Simulation summary

Within HSE06 (relaxed in HSE06), oxygen vacancy in amorphous In–Ga–Zn–O (In:Ga:Zn = 10:1:1) (Fermi level at the conduction band minimum, against ½O2) (remark: a learned potential made the glass; not checked against measurements) is found to have a σ(E_f) over sites, q = +2 of 0.66 eV.
H at an interstitial site in amorphous In-Ga-Zn oxide (In:Ga:Zn = 3:1:2 at. ratio) (Fermi level at the conduction band minimum, against ½H2) was studied in HSE06 (remark: a learned potential made the glass; not checked against measurements), where its σ(E_f) over sites, q = +1 equals 0.21 eV and its formation energy standard deviation across sites (charge -1, -1 state restricted to the hydride) equals 0.33 eV.
Cl interstitial in amorphous InGaZnO4 (cooling rate 270 K/ps) (Fermi level at the conduction band minimum, against ½Cl2) was studied in HSE06 (remark: a learned potential made the glass; not checked against measurements), where its σ(E_f) over sites, q = -1 equals 0.40 eV.
Within HISS, a V_O+2H complex in a-InGaZnO (In:Ga:Zn = 3:1:1) (Fermi level at the conduction band minimum, against ½O2 and ½H2) (remark: a learned potential made the glass; not checked against measurements) is found to have a σ(E_f) over sites, q = +2 of 0.73 eV and a σ(E_f) over sites, q = 0 of 0.66 eV.
oxygen vacancy in amorphous In–Ga–Zn–O (In:Ga:Zn = 2:1:3) (Fermi level at the conduction band minimum, against ½O2) was studied in HISS (remark: a learned potential made the glass; not checked against measurements; some of its traps are shallow in r2SCAN, and may ionise in a larger cell), where its σ(E_f) over sites, q = 0 equals 0.42 eV.
Within HSE06 (relaxed in HSE06), interstitial H in amorphous In-Ga-O with an In/Ga atomic ratio of 1/1 (Fermi level at the conduction band minimum, against ½H2) (remark: a learned potential made the glass; not checked against measurements) is found to have a σ(E_f) over sites, q = +1 of 0.24 eV and a formation energy standard deviation across sites (charge -1, -1 state restricted to the hydride) of 0.23 eV.
Within r2SCAN, interstitial Cl in amorphous In-Ga-O with an In/Ga atomic ratio of 1/5 (Fermi level at the conduction band minimum, against ½Cl2) (remark: a learned potential made the glass; not checked against measurements) is found to have a σ(E_f) over sites, q = -1 of 0.43 eV.
interstitial H in amorphous In-Ga-Zn oxide (In:Ga:Zn = 2:1:1) (Fermi level at the conduction band minimum, against ½H2) was studied in HISS (remark: a learned potential made the glass; not checked against measurements), where its σ(E_f) over sites, q = +1 equals 0.26 eV and its formation energy standard deviation across sites (charge -1, -1 state restricted to the hydride) equals 0.29 eV.
Within HSE06 (relaxed in HSE06), chlorine incorporated in place of oxygen in an amorphous oxide of In, Ga and Zn in the atomic ratio 1:1:4 (Fermi level at the conduction band minimum, against ½Cl2 and ½O2) (remark: a learned potential made the glass; not checked against measurements; some of its traps are shallow in r2SCAN, and may ionise in a larger cell) is found to have a σ(E_f) over sites, q = -1 of 0.61 eV.
Within HISS, Cl_O in amorphous In-Zn oxide (In:Zn = 1:3) (Fermi level at the conduction band minimum, against ½Cl2 and ½O2) (remark: a learned potential made the glass; not checked against measurements; the sites that gave a value needn't be typical; some sites trap no further electrons; some of its traps are shallow in r2SCAN, and may ionise in a larger cell) is found to have a σ(E_f) over sites, q = -1 of 0.76 eV.
F at an interstitial site in amorphous In-Ga-Zn oxide (In:Ga:Zn = 1:1:2 at. ratio) (Fermi level at the conduction band minimum, against ½F2) was studied in HSE06 (relaxed in HSE06) (remark: a learned potential made the glass; not checked against measurements), where its σ(E_f) over sites, q = -1 equals 0.34 eV.
Within HSE06, H at an interstitial site in amorphous In-Ga-Zn oxide (In:Ga:Zn = 4:2:3 at. ratio) (Fermi level at the conduction band minimum, against ½H2) (remark: a learned potential made the glass; not checked against measurements) is found to have a σ(E_f) over sites, q = +1 of 0.17 eV and a formation energy standard deviation across sites (charge -1, -1 state restricted to the hydride) of 0.44 eV.
nitrogen incorporated in place of oxygen in an amorphous oxide of In, Ga and Zn in the atomic ratio 1:2:1 (Fermi level at the conduction band minimum, against ½N2 and ½O2) was studied in HSE06 (remark: a learned potential made the glass; not checked against measurements, and a related check on crystals missed; a single hole may be bound too weakly), where its σ(E_f) over sites, q = 0 equals 0.19 eV.
H at an interstitial site in amorphous In-Ga-Zn oxide (In:Ga:Zn = 3:2:1 at. ratio) (Fermi level at the conduction band minimum, against ½H2) was studied in HSE06 (relaxed in HSE06) (remark: a learned potential made the glass; not checked against measurements), where its σ(E_f) over sites, q = +1 equals 0.23 eV and its formation energy standard deviation across sites (charge -1, -1 state restricted to the hydride) equals 0.29 eV.
Within HSE06 (relaxed in HSE06), H at an interstitial site in amorphous In-Ga-Zn oxide (In:Ga:Zn = 5:1:6 at. ratio) (Fermi level at the conduction band minimum, against ½H2) (remark: a learned potential made the glass; not checked against measurements; some of its traps are shallow in r2SCAN, and may ionise in a larger cell) is found to have a σ(E_f) over sites, q = -1 of 0.43 eV.
an O vacancy holding one H in amorphous Ga2O3 (Fermi level at the conduction band minimum, against ½O2 and ½H2) was studied in HSE06 (relaxed in HSE06) (remark: a learned potential made the glass; not checked against measurements), where its σ(E_f) over sites, q = +1 equals 0.40 eV and its σ(E_f) over sites, q = -1 equals 0.38 eV.